{"formula": "wurtzite ZnO", "sg": "No. 186", "case": "C dopant on a Zn site, q = +2, with off-site relaxation of the carbon atom", "xc": "PBEsol", "remark": "rough, as an atom is too loosely held to be harmonic", "stretching force constant between C and O (the nearest O among the neighbors of C and of its starting site) [eV/Å²]": 28.6, "stretching force constant between C and O (the 2nd to 3rd nearest O among the neighbors of C and of its starting site) [eV/Å²]": 25.7, "stretching force constant between C and O (the 4th nearest O among the neighbors of C and of its starting site) [eV/Å²]": -2.0}